Compound	Space group	Functional	Largest local d moment surviving at long times in the paramagnet [μB]	Largest instantaneous d-electron local moment [μB]	Mass enhancement factor
NbWTi2Si4	Pmm2	PBEsol+DMFT	0.115	1.722	1.099